With PBEsol, we obtain for the (11-20) Zr2S surface (space group No. 164) (14.1 Å film) a N(E) within ~0.2 eV of EF of 0.758 states/eV per atom.

Calculations on the (010) HfNiSi3 surface (space group No. 65) (10.1 Å film) with optPBE-vdW yield a N(E) within ~0.2 eV of EF of 0.498 states/eV per atom.

Calculations on the (100) Sr2CoPtO6 surface (space group No. 87) (10.5 Å film) with LDA yield a N(E) within ~0.2 eV of EF of 0.618 states/eV per atom, an electron spin polarization in an energy window around EF of -39.87 % and a maximum local spin moment of 1.913 μB.

Calculations on the (110) La3NTeSe surface (space group No. 11) (7.6 Å film) with HSE06 yield a N(E) within ~0.2 eV of EF of 0.286 states/eV per atom.

Calculations on the (001) ZrCrB surface (space group No. 129) (20.1 Å film) with LDA yield a N(E) within ~0.2 eV of EF of 0.594 states/eV per atom.

With BEEF-vdW, we obtain for CaPtGa2 (space group No. 63) a N(E) within ~0.2 eV of EF of 0.429 states/eV per atom.

Calculations on the (10-10) La3IrSn3Ge2 surface (space group No. 189) (6.6 Å film) with r2SCAN yield a N(E) within ~0.2 eV of EF of 0.541 states/eV per atom.

Calculations on the (110) ordered SrMg0.5Zn0.5 surface (space group No. 123) (13.7 Å film) with PBEsol yield a N(E) within ~0.2 eV of EF of 0.830 states/eV per atom.

Calculations on the (010) surface of TaNb2Mo3 (space group Cmmm) (6.9 Å film) with HISS+SOC yield a N(E) within ~0.2 eV of EF of 0.694 states/eV per atom.

Calculations on the (100) NiBi4 surface (space group No. 125) (9.7 Å film) with HSE06 yield a N(E) within ~0.2 eV of EF of 0.431 states/eV per atom.

Calculations on the (100) KMnTe2 surface (space group No. 119) (10.7 Å film) with HSE06 yield a N(E) within ~0.2 eV of EF of 0.239 states/eV per atom, an electron spin polarization in an energy window around EF of 100 % and a maximum local spin moment of 4.434 μB.

Calculations on a slab cut parallel to the (10-10) plane of LiYCu2P2 (about 14 Å thick, with Au for the outermost Cu) with r2SCAN yield a N(E) within ~0.2 eV of EF of 0.147 states/eV per atom.

With PBEsol, we obtain for the (10-10) ordered Sn0.25Ge0.75 surface (space group No. 148) (9.0 Å film) (remark: doubtful) a N(E) within ~0.2 eV of EF of 0.300 states/eV per atom.

Calculations on the (0001) Sc4IrNi2 surface (space group No. 166) (14.4 Å film) with r2SCAN yield a N(E) within ~0.2 eV of EF of 0.469 states/eV per atom.

Calculations on the (010) V3Se4 surface (space group No. 12) (8.3 Å film) with HSEsol (remark: not the ground state) yield a N(E) within ~0.2 eV of EF of 0.100 states/eV per atom, an electron spin polarization in an energy window around EF of -14.76 % and a maximum local spin moment of 2.282 μB.

Calculations on HfSbSe4 (space group C2/m) with HSE06+D3(BJ) yield a N(E) within ~0.2 eV of EF of 0.273 states/eV per atom.